DFT results

At the DFT-r2SCAN level, NbVRh6 (space group P-6m2, no. 187) shows a cell volume per atom of 14.0 Å³/atom.